First-principles data

When C4H4N6O5 [P21/c] is calculated with HISS+SOC (remark: doubtful), the hole mass (harmonic mean over directions) is 3.908 m_e.

When C6H4F8N2O6 [P-1] is calculated with HSE06+D3(BJ) (remark: doubtful), the hole mass (harmonic mean over directions) is 8.706 m_e.

We ran r²SCAN on orthorhombic CsRbLi2SSe [Amm2] (remark: doubtful) and found that its hole mass (harmonic mean over directions) is 1.372 m_e.

When SiO2 [P6322] (-1.6% uniaxial strain along [11-20]) is calculated with DFT-LDA (remark: doubtful), the hole mass (harmonic mean over directions) is 1.624 m_e.

When CdSnO2 [Pmm2] (at 4 GPa) is calculated with rVV10, the hole mass (harmonic mean over directions) is 0.262 m_e.

When B2AsP [P-4m2] is calculated with GGA-PBEsol, the hole mass (harmonic mean over directions) is 0.261 m_e, the shear modulus (Hill average) is 143.7 GPa, the Young's modulus (Hill average) is 329.3 GPa, the elastic constant C11 is 361.1 GPa and the elastic constant C12 is 26.38 GPa.

We ran GGA-PBEsol on rhombohedral NaLaTi2O6 [R3] and found that its hole mass (harmonic mean over directions) is 2.504 m_e.

When triclinic C16H8N2 [P-1] (under an applied pressure of 4 GPa) is calculated with EV93, the hole mass (harmonic mean over directions) is 2.051 m_e.

When triclinic Cu2HPSe4 [P1] is calculated with GGA-PBEsol, the hole mass (harmonic mean over directions) is 0.204 m_e.

When rhombohedral InGaZnO4 [R3m] ([11-20], [1-100] shear strain component = +1.5%) is calculated with mBJ (remark: doubtful), the hole mass (harmonic mean over directions) is 1.803 m_e.

Experiment gives unstrained ZnS (phase not stated) a hole mass of 0.57 m_e (weighted average). When 4H-ZnS ([0001], [1-100] shear strain component = +3.6%) is calculated with GLLB-SC, the hole mass (harmonic mean over directions) is 0.480 m_e.

When tetragonal RbCdCl2Br [P4/mmm] is calculated with GGA-PBEsol, the hole mass (harmonic mean over directions) is 0.506 m_e, the shear modulus (Hill average) is 13.96 GPa, the Young's modulus (Hill average) is 36.76 GPa, the elastic constant C11 is 62.92 GPa and the elastic constant C12 is 20.90 GPa.

When tetragonal PbZn4Te5 [I-4m2] is calculated with r²SCAN, the hole mass (harmonic mean over directions) is 0.307 m_e.

When 2H-YCuO2 [P63/mmc] (+1.2% biaxial strain in the (10-10) plane) is calculated with MVS (remark: doubtful), the hole mass (harmonic mean over directions) is 1.896 m_e.

We ran TM on C10H8N2S [P-1] (at 1.5 GPa) and found that its hole mass (harmonic mean over directions) is 2.951 m_e.

We ran r²SCAN on Cd2ZnS2Se [Cmc21] and found that its hole mass (harmonic mean over directions) is 0.355 m_e.

When tetragonal Cs2Eu2AsSb [P4mm] is calculated with HSE, the hole mass (harmonic mean over directions) is 1.045 m_e and the largest spin moment on one atom is 6.730 μB.

We ran AM05 on tetragonal Li4OBr2 [I4/mmm] (+1% equibiaxial strain in (110)) (remark: doubtful) and found that its hole mass (harmonic mean over directions) is 1.780 m_e.

We ran r2SCAN+D3(BJ) on monoclinic C21H12OTe2 [P2/c] and found that its hole mass (harmonic mean over directions) is 1.079 m_e.

We ran SOGGA11 on Ruddlesden-Popper Sr2TiO4 [I4/mmm] and found that its hole mass (harmonic mean over directions) is 1.808 m_e.

When hexagonal Pb5Se4Te [P-6m2] is calculated with r²SCAN, the hole mass (harmonic mean over directions) is 0.298 m_e.

When monoclinic SrCaZr3O8 [Cm] is calculated with r2SCAN+rVV10 (remark: doubtful), the hole mass (harmonic mean over directions) is 2.086 m_e.

When orthorhombic Sn3GeO8 [Pmmm] (-0.5% equibiaxial strain in (010)) is calculated with mBJ, the hole mass (harmonic mean over directions) is 1.986 m_e.

We ran r²SCAN on tetragonal Sc4In3N7 [I4/mmm] (under an applied pressure of 12 GPa) and found that its hole mass (harmonic mean over directions) is 0.492 m_e and its median energy of the optical transitions is 5.874 eV.

We ran r²SCAN on monoclinic GaVO4 [C2/m] and found that its hole mass (harmonic mean over directions) is 2.140 m_e.

We ran GGA-PBEsol on monoclinic Al2B4As3PSb2 [Cm] and found that its hole mass (harmonic mean over directions) is 0.266 m_e.

We ran r2SCAN+rVV10 on monoclinic HgCN2 [P21/c] (under an applied pressure of 8 GPa) and found that its hole mass (harmonic mean over directions) is 1.645 m_e.

We ran mBEEF on CsMg4SbAs2 [P4/mmm] and found that its hole mass (harmonic mean over directions) is 1.279 m_e.

When orthorhombic Tl2PdF3Br [Amm2] ([001], [100] shear strain component = +2.25%) is calculated with GLLB-SC, the hole mass (harmonic mean over directions) is 1.339 m_e.

When cubic Ca6HfS8 [Fm-3m] is calculated with WC, the hole mass (harmonic mean over directions) is 0.619 m_e.

When triclinic C12H10Cl2CdN2O4 [P-1] is calculated with mBJ (remark: doubtful), the hole mass (harmonic mean over directions) is 2.432 m_e.

When tetragonal GaAl4As2Sb3 [I-4m2] is calculated with PBEsol+D3(BJ), the hole mass (harmonic mean over directions) is 0.169 m_e.